Calculated properties

| Crystal | System | Functional | Remark | Result |
|---|---|---|---|---|
| gaseous AlCl(NHMe) | name: chloro(methylamido)aluminium | G0W0@ωB97X-D3(BJ)//ωB97X-D3(BJ) | not checked against measurements | binding energy of occupied level 7 (counted from the highest, with levels of like energy grouped) 15.0 eV; binding energy of occupied level 8 (counted from the highest, with levels of like energy grouped) 16.6 eV; binding energy of occupied level 9 (counted from the highest, with levels of like energy grouped) 21.8 eV; binding energy of occupied level 10 (counted from the highest, with levels of like energy grouped) 24.6 eV; binding energy of occupied level 11 (counted from the highest, with levels of like energy grouped) 27.0 eV |
| alpha-cristobalite SiO2 (101) surface carrying 4.9 × 10¹⁴ single silanols/cm² | band of the bend of OH bonded to Si (mixed with the Si-O stretch of OH bonded to Si; motion of the slab's own bonds; one mode per cell) at the reacting site before the step O-H* + SiH3(NiPr2) → O-SiH3* + HNiPr2, 1.6 nm² surface cell | rev-vdW-DF2 | not checked against measurements | infrared intensity (per cell, field normal to the surface) 11 km/mol |